Simulation summary

Crystal; Space group; System; Theory; Remark; Result
cubic perovskite F₃NiTl; -; -; PBEsol+DMFT; -; "maximum PM-phase persistent d-shell moment 1.937 μ_B; largest equal-time local magnetic moment of any d shell 1.953 μ_B"
Cd₂FeHgTe₄; Pmm2; -; PBEsol+DMFT; -; "maximum PM-phase persistent d-shell moment 3.865 μ_B; largest equal-time local magnetic moment of any d shell 3.889 μ_B"
Ti2MnCdC; P4/mmm; -; PBEsol+DMFT; -; "maximum PM-phase persistent d-shell moment 0.655 μ_B; largest equal-time local magnetic moment of any d shell 2.092 μ_B; mass enhancement factor 1.440"
MnFeCo3Ni3; Amm2; -; PBEsol+DMFT; -; "maximum PM-phase persistent d-shell moment 2.882 μ_B; largest equal-time local magnetic moment of any d shell 3.229 μ_B"
Pd₈SeTe; C2; +1% biaxial strain in the (001) plane; PBEsol+DMFT; -; "maximum PM-phase persistent d-shell moment 0.040 μ_B; largest equal-time local magnetic moment of any d shell 0.707 μ_B; mass enhancement factor 1.083"
AlFeGe; P4₂/mmc; -; PBEsol+DMFT; -; "maximum PM-phase persistent d-shell moment 0.262 μ_B; largest equal-time local magnetic moment of any d shell 1.670 μ_B; mass enhancement factor 1.314"
OPRuY; P4/nmm; -1% biaxial strain in the (001) plane; PBEsol+DMFT; -; "maximum PM-phase persistent d-shell moment 0.040 μ_B; largest equal-time local magnetic moment of any d shell 1.442 μ_B; mass enhancement factor 1.094"
Co₂CrGe; P4/mmm; at 2 GPa; PBEsol+DMFT; -; "maximum PM-phase persistent d-shell moment 2.867 μ_B; largest equal-time local magnetic moment of any d shell 3.260 μ_B"
BaIrRhSn₂; P4/nmm; -; PBEsol+DMFT; -; "maximum PM-phase persistent d-shell moment 0.120 μ_B; largest equal-time local magnetic moment of any d shell 1.117 μ_B; mass enhancement factor 1.071"
Al₃Ni₃Si; R-3m; -; PBEsol+DMFT; -; "maximum PM-phase persistent d-shell moment 0.025 μ_B; largest equal-time local magnetic moment of any d shell 0.928 μ_B; mass enhancement factor 1.097"
NbS; P-6m2; +0.75% biaxial strain in the (0001) plane; PBEsol+DMFT; -; "maximum PM-phase persistent d-shell moment 0.127 μ_B; largest equal-time local magnetic moment of any d shell 1.720 μ_B; mass enhancement factor 1.120"
C₄Cr₂NbTa; Imma; Imma order with 62% unlike pairs; PBEsol+DMFT; not the ground state; "maximum PM-phase persistent d-shell moment 1.850 μ_B; largest equal-time local magnetic moment of any d shell 2.515 μ_B"
hexagonal NNi₃; -; -0.5% uniaxial strain along [1-100]; PBEsol+DMFT; -; "maximum PM-phase persistent d-shell moment 0.100 μ_B; largest equal-time local magnetic moment of any d shell 1.073 μ_B; mass enhancement factor 1.543"
Hf₂NbS₈Ta; P3m1; -; PBEsol+DMFT; -; "maximum PM-phase persistent d-shell moment 0.241 μ_B; largest equal-time local magnetic moment of any d shell 1.688 μ_B; mass enhancement factor 1.097"
AgMn₂S₄Sn; I-42m; -; PBEsol+DMFT; -; "maximum PM-phase persistent d-shell moment 4.211 μ_B; largest equal-time local magnetic moment of any d shell 4.283 μ_B"
GeMn₂; P-62m; -; PBEsol+DMFT; -; "maximum PM-phase persistent d-shell moment 2.998 μ_B; largest equal-time local magnetic moment of any d shell 3.277 μ_B"